First-principles data

Crystal; System; Method; Remark; Result
polar orthorhombic (Pca21) HfO2 with Ca on 3.12% of the cation sites and W on 3.12% of the cation sites; stress-free, one quasi-random Hf30CaWO64 cell, single domain, axis 1 the long one and 3 along the polarization as counted from fluorite; LDA; not checked against measurements; "piezoelectric constant e33 -1.46 C/m²; piezoelectric constant e31 -1.45 C/m²; piezoelectric constant e32 -1.36 C/m²; piezoelectric constant e15 -0.17 C/m²; piezoelectric constant e24 0.71 C/m²"
w-ZnS:Cd with Cd at 8.33% of cation sites; σ = 0, monodomain, single SQS configuration, Zn₄₄Cd₄S₄₈; LDA; not checked against measurements; "piezoelectric constant e33 0.22 C/m²; piezoelectric constant e31 -0.18 C/m²; piezoelectric constant e15 -0.12 C/m²; piezoelectric constant e31,f of a clamped film -0.25 C/m²"
Ge-alloyed polar Pca2₁ Hf₀.₇₅Zr₀.₂₅O₂ with Ge on 6.25% of cation sites; unstressed, one Hf₂₃Zr₇Ge₂O₆₄ special quasi-random structure, single-domain, long axis labelled 1, positive 3 along the polarization relative to the fluorite parent phase; r²SCAN; not checked against measurements; "piezoelectric constant e33 -1.77 C/m²; piezoelectric constant e31 -2.92 C/m²; piezoelectric constant e32 -1.74 C/m²; piezoelectric constant e15 -0.61 C/m²; piezoelectric constant e24 0.75 C/m²"